wurtzite GaN in P6$_3$mc, (Mn$_{Ga}$ + F$_{i}$) complex, charge 0, spin 3/2, about Cs symmetry, nucleus: Ga with 4 N at 1.93 to 1.96 Å, 3.19 Å from the atom with the most spin, mean of 2 alike | r2SCAN on HSE06 geometries (remark: the isotropic part lacks core polarization; in a test radical the isotropic part was over 25% off the all-electron value) | isotropic hf interaction constant a of ⁶⁹Ga: 21.1 MHz | axial hyperfine coupling constant b of ⁶⁹Ga (with A∥ = a + 2b): 0.59 MHz